Calculated properties

At the r²SCAN level, CdIn2GeN4 [Pmn21, No. 31] shows an optical dielectric constant calculated with r2SCAN of 7.19.

According to r²SCAN, CdZn2Se3 [Cc, No. 9] has an optical dielectric constant calculated with r2SCAN of 6.47.